Computed values

Task: estimate the DD-PBE0 on HSE06 geometries result for Si on N's site in wurtzite AlN [P63mc] (charge +1, spin 1, about Cs symmetry, nucleus: N with 4 Al at 1.86 to 1.89 Å, 3.05 Å from the atom with the most spin) (remark: the sign means little, as η is near 1).
Answer: ¹⁴N nuclear quadrupole coupling constant 0.44 MHz

Task: estimate the r²SCAN on HSE06 geometries result for Al on Si's site in Si2N2O [Cmc21] (charge 0, spin 1/2, about C1 symmetry, nucleus: N with 2 Si at 1.68 to 1.70 Å and 1 Al at 1.81 Å, 2.89 Å from the atom with the most spin).
Answer: ¹⁴N nuclear quadrupole coupling constant -1.08 MHz and net spin within the atom's Voronoi cell 0.084 electrons

Q: What does r²SCAN on HSE06 geometries give for the Ni interstitial in α-gallium nitride (charge +1, spin 1/2, about Cs symmetry, nucleus: N with 1 Ni at 1.92 Å and 4 Ga at 1.93 to 2.10 Å, 1.92 Å from the atom with the most spin)?
A: The ¹⁴N nuclear quadrupole coupling constant is -0.62 MHz and the net spin within the atom's Voronoi cell is 0.082 electrons.

Q: What does r²SCAN on HSE06 geometries give for a C-on-N substitution in beta-silicon nitride (charge 0, spin 1/2, on the N site with 3 Si at a mean 1.73 Å, about C3h symmetry, nucleus: N with 3 Si at 1.73 Å, 5.79 Å from the atom with the most spin, mean of 2 alike)?
A: The ¹⁴N nuclear quadrupole coupling constant is -2.26 MHz and the net spin within the atom's Voronoi cell is 0.004 electrons.

Task: estimate the r²SCAN on HSE06 geometries result for a C-on-B substitution in c-boron nitride (charge 0, spin 1/2, about C3v symmetry, nucleus: N with 3 B at 1.49 Å, 2.04 Å from the atom with the most spin) (remark: this charge is never the stable one).
Answer: ¹⁴N nuclear quadrupole coupling constant -1.43 MHz and net spin within the atom's Voronoi cell 0.182 electrons

Q: What does r²SCAN on HSE06 geometries give for N on C's site next to interstitial N in 4H-SiC [P63mc] (4H polytype, charge +1, spin 1/2, on the quasi-cubic site of C, about Cs symmetry, nucleus: N with 4 Si at 1.85 to 1.92 Å, part of the defect, 3.78 Å from the atom with the most spin)?
A: The ¹⁴N nuclear quadrupole coupling constant is -1.00 MHz and the net spin within the atom's Voronoi cell is 0.012 electrons.